Computed values

* orthorhombic Zr2LaNaO6 in Pmma, +3.6% biaxial strain in the (010) plane: LAK electron band mass 0.81 mₑ
* rhombohedral yttrium orthoaluminate in R-3, at 4.5 GPa: DFT (PBEsol) (remark: doubtful) electron band mass 0.71 mₑ